Calculated properties

formula & symmetry & case & theory & remark & result \\
\hline
TiAl3 & I4/mmm & N migration by the interstitial mechanism, in the fastest direction, within the (001) plane, under 1 bar of N2, as if the solution stayed dilute and no compound formed & RPBE + harmonic transition-state theory on rescaled r2SCAN geometries and vibrations & not checked against measurements & log10 P (permeability in atoms/m/s, T = 800 °C) 13.8 \\
interstitial oxygen in amorphous indium gallium oxide (In:Ga = 2:1) & - & site that forms a peroxide in charge state 0, with one O bonded to In at 2.26 and 2.35 Å and the other to Ga at 1.93 Å and In at 2.21 and 2.40 Å & HSE06 (relaxed in HSE06) & a learned potential made the glass; not checked against measurements, and a related check on crystals missed; one site in one model & charge-state transition level (0/−) under the CBM 1.08 eV; charge-state transition level (0/−) referenced to the VBM 1.54 eV \\